First-principles data

With r²SCAN ΔSCF on HSE06 geometries, we obtain for a Si atom (bonded to 1 H at 1.80 Å and 4 C at 1.89 to 1.93 Å; bonded to the added H; 5.3 Å into the 4H-SiC from the interface) at interstitial H (charge -1; 6.8 Å into the 4H-SiC from the interface) in a stack of N-incorporated SiO2 on 4H-SiC(11-20) (remark: atoms' shifts narrowly missed their lab check; one small model of the interface; the frozen core made Si's shifts 12% too large in test molecules) a Si 2p core-level shift relative to the same atom in the defect-free structure of -0.55 eV.